DFT results

Ti<sub>3</sub>Mo (space group Immm), on the lattice of V3Mo
functional: DFT-LDA
density of states within about 0.2 eV of the Fermi level: 1.277 states/eV per atom
mean Fermi velocity: 3.263 10⁵ m/s

Ti<sub>4</sub>NbMo<sub>3</sub>C<sub>4</sub> (space group R3m)
functional: r²SCAN+SOC
volume: 12.9 Å³/atom

FeNbF6 (space group Fm-3m), +1% biaxial strain in the (001) plane, other dimensions held
functional: DFT (r2SCAN)
spin polarisation near the Fermi level: -100 %

BiSBr (space group P21/m)
functional: HSE06+D3
computed band gap: 2.17 eV
measured: BiSBr (Pnma): optical gap 1.96 eV (optical absorption)

TaRhPb (space group F-43m)
functional: PBEsol0
computed smallest direct gap: 2.800 eV

Sr<sub>2</sub>ZrTiN<sub>4</sub> (space group P4mm)
functional: DFT (r2SCAN)
formation energy: -1.58 eV/atom

Cs5CuO2Te (space group P4/mmm)
functional: PBEsol+U
electron effective mass: 0.46 m_e

HfSn<sub>2</sub>GeO<sub>8</sub> (space group Imm2)
functional: DFT (PBEsol)
static dielectric constant: 16.9